Calculated properties

r²SCAN + spin-orbit coupling + Boltzmann transport with a constant mean free path predicts that Pd3S in Cmcm (r2SCAN structure, axes b < c < a) (remark: the same calculation in r2SCAN missed its lab check; the mean Hall coefficient's sign depends on the scattering that is assumed; so anisotropic that a polycrystal's value can lie far from the mean) has an ordinary RH (B ∥ a, B → 0, 295 K) of -8.71 ×10⁻¹⁰ m³/C, an initial slope dρ_H/dB of the ordinary Hall resistivity for B ∥ b at 295 K (negative if electron-like) of 3.59 ×10⁻¹⁰ m³/C, an ordinary Hall resistivity per unit field ρH/B at 295 K for weak B along c (negative for electron-like conduction) of 3.23 ×10⁻¹⁰ m³/C and an ordinary RH at 295 K (low-field limit, directional average, negative if electron-like) of -0.627 ×10⁻¹⁰ m³/C.

PBEsol + Boltzmann transport with a constant mean free path predicts that CaPdIn2 in Cmcm (r2SCAN structure, axes a < c < b) (remark: the same calculation in r2SCAN missed its lab check; a component's sign depends on the scattering that is assumed) has an ordinary RH (B ∥ a, B → 0, 295 K) of -0.827 ×10⁻¹⁰ m³/C, an initial slope dρ_H/dB of the ordinary Hall resistivity for B ∥ b at 295 K (negative if electron-like) of 3.52 ×10⁻¹⁰ m³/C, an ordinary Hall resistivity per unit field ρH/B at 295 K for weak B along c (negative for electron-like conduction) of -0.760 ×10⁻¹⁰ m³/C and an ordinary RH at 295 K (low-field limit, directional average, negative if electron-like) of 0.646 ×10⁻¹⁰ m³/C.

HSE06 + Boltzmann transport with a constant mean free path gives Zr4Al3 in P6/mmm (r2SCAN structure) (remark: the same calculation in r2SCAN missed its lab check; may not be converged) an ordinary RH (B ∥ a, B → 0, 295 K) of -0.148 ×10⁻¹⁰ m³/C, an ordinary Hall resistivity per unit field ρH/B at 295 K for weak B along c (negative for electron-like conduction) of 5.94 ×10⁻¹⁰ m³/C and an ordinary RH at 295 K (low-field limit, directional average, negative if electron-like) of 1.88 ×10⁻¹⁰ m³/C.

PBEsol + Boltzmann transport with a constant relaxation time gives AgAuZn2 in Fm-3m (r2SCAN structure) (remark: the same calculation in r2SCAN missed its lab check on Hall coefficients for a constant mean free path) a low-field Hall coefficient R0 at T = 295 K of 0.452 ×10⁻¹⁰ m³/C.

r²SCAN + Boltzmann transport with a constant relaxation time predicts that W2CoB2 in Immm (r2SCAN structure, axes a < b < c) (remark: this method missed its lab check on Hall coefficients for a constant mean free path; the mean Hall coefficient's sign depends on the scattering that is assumed) has an ordinary RH (B ∥ a, B → 0, 295 K) of 0.124 ×10⁻¹⁰ m³/C, an initial slope dρ_H/dB of the ordinary Hall resistivity for B ∥ b at 295 K (negative if electron-like) of -1.45 ×10⁻¹⁰ m³/C, an ordinary Hall resistivity per unit field ρH/B at 295 K for weak B along c (negative for electron-like conduction) of 1.02 ×10⁻¹⁰ m³/C and an ordinary RH at 295 K (low-field limit, directional average, negative if electron-like) of -0.103 ×10⁻¹⁰ m³/C.

r²SCAN + Boltzmann transport with electron-phonon scattering predicts that CrB-type strontium monosilicide in Cmcm (axes c < a < b) (remark: this method missed its lab check on Hall coefficients for a constant mean free path; so anisotropic that a polycrystal's value can lie far from the mean; the functionals disagree on the Hall coefficient's sign) has an ordinary RH (B ∥ a, B → 0, 295 K) of -18.5 ×10⁻¹⁰ m³/C, an initial slope dρ_H/dB of the ordinary Hall resistivity for B ∥ b at 295 K (negative if electron-like) of 24.5 ×10⁻¹⁰ m³/C, an ordinary Hall resistivity per unit field ρH/B at 295 K for weak B along c (negative for electron-like conduction) of -2.34 ×10⁻¹⁰ m³/C and an ordinary RH at 295 K (low-field limit, directional average, negative if electron-like) of 1.23 ×10⁻¹⁰ m³/C.

r²SCAN + spin-orbit coupling + Boltzmann transport with a constant mean free path predicts that TaRhGe in Pnma (r2SCAN structure, axes b < a < c) (remark: the same calculation in r2SCAN missed its lab check; the mean Hall coefficient's sign depends on the scattering that is assumed) has an ordinary RH (B ∥ a, B → 0, 295 K) of 18.0 ×10⁻¹⁰ m³/C, an initial slope dρ_H/dB of the ordinary Hall resistivity for B ∥ b at 295 K (negative if electron-like) of 24.4 ×10⁻¹⁰ m³/C, an ordinary Hall resistivity per unit field ρH/B at 295 K for weak B along c (negative for electron-like conduction) of -3.54 ×10⁻¹⁰ m³/C and an ordinary RH at 295 K (low-field limit, directional average, negative if electron-like) of 13.0 ×10⁻¹⁰ m³/C.

r²SCAN + spin-orbit coupling + Boltzmann transport with a constant mean free path predicts that CsCl-type ruthenium monosilicide (r2SCAN structure) (remark: the same calculation in r2SCAN missed its lab check; the mean Hall coefficient's sign depends on the scattering that is assumed) has a low-field Hall coefficient R0 at T = 295 K of -3.49 ×10⁻¹⁰ m³/C.

r²SCAN + spin-orbit coupling + Boltzmann transport with a constant relaxation time gives δ-Ni5Ga3 (r2SCAN structure, axes c < a < b) (remark: the same calculation in r2SCAN missed its lab check on Hall coefficients for a constant mean free path; a component's sign depends on the scattering that is assumed) an ordinary RH (B ∥ a, B → 0, 295 K) of -0.322 ×10⁻¹⁰ m³/C, an initial slope dρ_H/dB of the ordinary Hall resistivity for B ∥ b at 295 K (negative if electron-like) of -2.17 ×10⁻¹⁰ m³/C, an ordinary Hall resistivity per unit field ρH/B at 295 K for weak B along c (negative for electron-like conduction) of 1.13 ×10⁻¹⁰ m³/C and an ordinary RH at 295 K (low-field limit, directional average, negative if electron-like) of -0.454 ×10⁻¹⁰ m³/C.

HSE06 + Boltzmann transport with a constant mean free path predicts that YPdIn in P-62m (r2SCAN structure) (remark: the same calculation in r2SCAN missed its lab check; may not be converged; so anisotropic that a polycrystal's value can lie far from the mean) has an ordinary RH (B ∥ a, B → 0, 295 K) of 0.069 ×10⁻¹⁰ m³/C, an ordinary Hall resistivity per unit field ρH/B at 295 K for weak B along c (negative for electron-like conduction) of 8.32 ×10⁻¹⁰ m³/C and an ordinary RH at 295 K (low-field limit, directional average, negative if electron-like) of 2.82 ×10⁻¹⁰ m³/C.

HSE06 + Boltzmann transport with a constant mean free path predicts that L12 YPt3 (r2SCAN structure) (remark: the same calculation in r2SCAN missed its lab check) has a low-field Hall coefficient R0 at T = 295 K of 2.71 ×10⁻¹⁰ m³/C.

r²SCAN + Boltzmann transport with a constant mean free path predicts that 1T-rhodium ditelluride (r2SCAN structure) (remark: this method missed its lab check; without dispersion, so weakly bound layers or chains may lie too far apart) has an ordinary RH (B ∥ a, B → 0, 295 K) of 1.30 ×10⁻¹⁰ m³/C, an ordinary Hall resistivity per unit field ρH/B at 295 K for weak B along c (negative for electron-like conduction) of 3.83 ×10⁻¹⁰ m³/C and an ordinary RH at 295 K (low-field limit, directional average, negative if electron-like) of 2.14 ×10⁻¹⁰ m³/C.

HSE06 + Boltzmann transport with a constant mean free path gives Pt5InAs in P4/mmm (r2SCAN structure) (remark: the same calculation in r2SCAN missed its lab check; a component's sign depends on the scattering that is assumed) an ordinary RH (B ∥ a, B → 0, 295 K) of -0.692 ×10⁻¹⁰ m³/C, an ordinary Hall resistivity per unit field ρH/B at 295 K for weak B along c (negative for electron-like conduction) of -4.42 ×10⁻¹⁰ m³/C and an ordinary RH at 295 K (low-field limit, directional average, negative if electron-like) of -1.94 ×10⁻¹⁰ m³/C.

r²SCAN + Boltzmann transport with a constant relaxation time gives ScAlGe in Cmcm (r2SCAN structure, axes a < c < b) (remark: this method missed its lab check on Hall coefficients for a constant mean free path; a component's sign depends on the scattering that is assumed) an ordinary RH (B ∥ a, B → 0, 295 K) of -0.407 ×10⁻¹⁰ m³/C, an initial slope dρ_H/dB of the ordinary Hall resistivity for B ∥ b at 295 K (negative if electron-like) of -3.00 ×10⁻¹⁰ m³/C, an ordinary Hall resistivity per unit field ρH/B at 295 K for weak B along c (negative for electron-like conduction) of 6.02 ×10⁻¹⁰ m³/C and an ordinary RH at 295 K (low-field limit, directional average, negative if electron-like) of 0.872 ×10⁻¹⁰ m³/C.

HSE06 + Boltzmann transport with a constant mean free path gives La3Al in Pm-3m (r2SCAN structure) (remark: the same calculation in r2SCAN missed its lab check; the lattice has imaginary phonons at 295 K in one or more functionals) a low-field Hall coefficient R0 at T = 295 K of -0.299 ×10⁻¹⁰ m³/C.

PBEsol + Boltzmann transport with a constant relaxation time gives La5Ru2 in C2/c (r2SCAN structure, axes b < c < a) (remark: the same calculation in r2SCAN missed its lab check on Hall coefficients for a constant mean free path) an ordinary RH at 295 K (low-field limit, directional average, negative if electron-like) of -2.03 ×10⁻¹⁰ m³/C.

r²SCAN + Boltzmann transport with a constant mean free path gives TaPt2 in Cmcm (r2SCAN structure, axes c < b < a) (remark: this method missed its lab check) an ordinary RH (B ∥ a, B → 0, 295 K) of 2.48 ×10⁻¹⁰ m³/C, an initial slope dρ_H/dB of the ordinary Hall resistivity for B ∥ b at 295 K (negative if electron-like) of 0.136 ×10⁻¹⁰ m³/C, an ordinary Hall resistivity per unit field ρH/B at 295 K for weak B along c (negative for electron-like conduction) of 1.17 ×10⁻¹⁰ m³/C and an ordinary RH at 295 K (low-field limit, directional average, negative if electron-like) of 1.26 ×10⁻¹⁰ m³/C.

r²SCAN + Boltzmann transport with a constant relaxation time predicts that Ba3Al5 in P63/mmc (r2SCAN structure) (remark: this method missed its lab check on Hall coefficients for a constant mean free path; the mean Hall coefficient's sign depends on the scattering that is assumed) has an ordinary RH (B ∥ a, B → 0, 295 K) of 1.61 ×10⁻¹⁰ m³/C, an ordinary Hall resistivity per unit field ρH/B at 295 K for weak B along c (negative for electron-like conduction) of -12.2 ×10⁻¹⁰ m³/C and an ordinary RH at 295 K (low-field limit, directional average, negative if electron-like) of -2.99 ×10⁻¹⁰ m³/C.

PBEsol + Boltzmann transport with a constant mean free path gives K2Cu5Te5 in Cmcm (r2SCAN structure, axes a < b < c) (remark: the same calculation in r2SCAN missed its lab check; without dispersion, so weakly bound layers or chains may lie too far apart; a component's sign depends on the scattering that is assumed; may not be converged; so anisotropic that a polycrystal's value can lie far from the mean; numerically unsure, as it hardly conducts in one direction) an ordinary RH (B ∥ a, B → 0, 295 K) of -304 ×10⁻¹⁰ m³/C, an initial slope dρ_H/dB of the ordinary Hall resistivity for B ∥ b at 295 K (negative if electron-like) of 15.9 ×10⁻¹⁰ m³/C, an ordinary Hall resistivity per unit field ρH/B at 295 K for weak B along c (negative for electron-like conduction) of -2.63 ×10⁻¹⁰ m³/C and an ordinary RH at 295 K (low-field limit, directional average, negative if electron-like) of -96.9 ×10⁻¹⁰ m³/C.

r²SCAN + Boltzmann transport with a constant relaxation time gives Mg2Ga in P-62c (r2SCAN structure) (remark: this method missed its lab check on Hall coefficients for a constant mean free path) an ordinary RH (B ∥ a, B → 0, 295 K) of 1.77 ×10⁻¹⁰ m³/C, an ordinary Hall resistivity per unit field ρH/B at 295 K for weak B along c (negative for electron-like conduction) of 4.53 ×10⁻¹⁰ m³/C and an ordinary RH at 295 K (low-field limit, directional average, negative if electron-like) of 2.69 ×10⁻¹⁰ m³/C.

HSE06 + Boltzmann transport with a constant relaxation time predicts that KCu4Se3 in P4/mmm (r2SCAN structure) (remark: the same calculation in r2SCAN missed its lab check on Hall coefficients for a constant mean free path; so anisotropic that a polycrystal's value can lie far from the mean) has an ordinary RH (B ∥ a, B → 0, 295 K) of 10.8 ×10⁻¹⁰ m³/C, an ordinary Hall resistivity per unit field ρH/B at 295 K for weak B along c (negative for electron-like conduction) of 3.89 ×10⁻¹⁰ m³/C and an ordinary RH at 295 K (low-field limit, directional average, negative if electron-like) of 8.50 ×10⁻¹⁰ m³/C.

HSE06 + Boltzmann transport with a constant mean free path gives Li2PtSb in F-43m (r2SCAN structure) (remark: the same calculation in r2SCAN missed its lab check) a low-field Hall coefficient R0 at T = 295 K of 2.54 ×10⁻¹⁰ m³/C.

PBEsol + Boltzmann transport with a constant mean free path predicts that YPt2Si2 in I4/mmm (r2SCAN structure) (remark: the same calculation in r2SCAN missed its lab check) has an ordinary RH (B ∥ a, B → 0, 295 K) of 1.54 ×10⁻¹⁰ m³/C, an ordinary Hall resistivity per unit field ρH/B at 295 K for weak B along c (negative for electron-like conduction) of 0.047 ×10⁻¹⁰ m³/C and an ordinary RH at 295 K (low-field limit, directional average, negative if electron-like) of 1.04 ×10⁻¹⁰ m³/C.

r²SCAN + spin-orbit coupling + Boltzmann transport with a constant relaxation time gives Zr5Rh2In4 in Pbam (r2SCAN structure, axes c < a < b) (remark: the same calculation in r2SCAN missed its lab check on Hall coefficients for a constant mean free path; so anisotropic that a polycrystal's value can lie far from the mean) an ordinary RH (B ∥ a, B → 0, 295 K) of -8.23 ×10⁻¹⁰ m³/C, an initial slope dρ_H/dB of the ordinary Hall resistivity for B ∥ b at 295 K (negative if electron-like) of -4.13 ×10⁻¹⁰ m³/C, an ordinary Hall resistivity per unit field ρH/B at 295 K for weak B along c (negative for electron-like conduction) of -52.3 ×10⁻¹⁰ m³/C and an ordinary RH at 295 K (low-field limit, directional average, negative if electron-like) of -21.5 ×10⁻¹⁰ m³/C.